Calculated properties

| Formula | Space group | Case | Method | Remark | Result |
|---|---|---|---|---|---|
| LaPd | Pnma, No. 62 | substitutional Ag impurity at the Pd site (Ag_Pd), sublattice concentration 1/16 | DFT-r2SCAN | - | lattice constant a 7.490 Å; lattice constant b 4.744 Å; lattice constant c 5.792 Å; mean distance from the doped site to its 9 nearest neighbours 3.149 Å; change in volume per atom 0.752 % |
| Hf2RuRh | Fm-3m, No. 225 | - | DFT-r2SCAN | - | lattice constant a 6.483 Å |
| WMoNi2 | P4/mmm | Fe substituting for W, 1 in 8 | DFT-r2SCAN | - | lattice constant a 3.706 Å; lattice constant c 3.756 Å; mean distance from the doped site to its 12 nearest neighbours 2.614 Å; change in volume per atom -0.738 % |
| HfTa3Si2 | Fmm2, No. 42 | - | DFT-r2SCAN | - | lattice constant a 5.081 Å; lattice constant b 8.900 Å; lattice constant c 8.776 Å; density 13.01 g/cm³; mean distance to the nearest neighbour 2.622 Å; mean distance from Si to its 10 nearest neighbours 2.640 Å |
| Hf5Ir3 | P63/mcm, No. 193 | substitutional Ti impurity at the Hf site (Ti_Hf) (8-fold site), sublattice concentration 1/20 | DFT-r2SCAN | - | lattice constant a 7.934 Å; lattice constant c 5.465 Å; mean distance from the doped site to its 8 nearest neighbours 2.732 Å; change in volume per atom -0.943 % |
| CaCo3Ga2 | P6/mmm, No. 191 | substitutional Ti impurity at the Ca site (Ti_Ca), sublattice concentration 1/6 | DFT-PBEsol | - | lattice constant a 5.075 Å; lattice constant c 3.825 Å; mean distance from the doped site to its 18 nearest neighbours 3.096 Å; change in volume per atom -1.441 % |
| MoSSe | Pnnm | - | HSE06+D3 | - | lattice constant a 5.526 Å; lattice constant b 12.86 Å; lattice constant c 3.198 Å; density 6.050 g/cm³; mean distance to the nearest neighbour 2.420 Å; mean spacing of the layers 6.428 Å |
| Ba2Au3SnSb4 | C222, No. 21 | substitutional Sr impurity at the Ba site (Sr_Ba), sublattice concentration 1/6 | DFT-r2SCAN | doubtful: the cells may differ in a second way, such as a distortion that only some of them made, so their differences needn't come from the stated change | lattice constant a 7.226 Å; lattice constant b 7.345 Å; lattice constant c 10.72 Å; mean distance from the doped site to its 18 nearest neighbours 3.769 Å; change in volume per atom 0.261 % |
| Ca2Cu3AlGe4 | P-4m2 | Ga substituting for Ge (site 2 of 3), 25% Ga | DFT-r2SCAN | - | lattice constant a 4.028 Å; lattice constant c 10.82 Å; mean distance from the doped site to its 4 nearest neighbours 2.492 Å; change in volume per atom -0.633 % |
| TlCdCl3 | Imma, No. 74 | substitutional Hg impurity at the Tl site (Hg_Tl), sublattice concentration 1/6 | DFT-r2SCAN | - | lattice constant a 7.327 Å; lattice constant b 10.14 Å; lattice constant c 7.285 Å; mean distance from the doped site to its 5 nearest neighbours 3.024 Å; change in volume per atom -1.028 % |
| CdO | P3m1, No. 156 | substitutional In impurity at the Cd site (In_Cd) (site 2 of 6), sublattice concentration 1/24 | DFT-r2SCAN | - | lattice constant a 3.618 Å; lattice constant c 17.26 Å; mean distance from the doped site to its 4 nearest neighbours 2.085 Å; change in volume per atom 0.063 % |
| Mg2ZnS3 | Cc, No. 9 | substitutional Bi impurity at the Mg site (Bi_Mg) (site 2 of 2), sublattice concentration 1/12 | DFT-HSE06 | - | lattice constant a 6.874 Å; lattice constant b 11.97 Å; lattice constant c 6.897 Å; mean distance from the doped site to its 4 nearest neighbours 2.808 Å; change in volume per atom 2.378 % |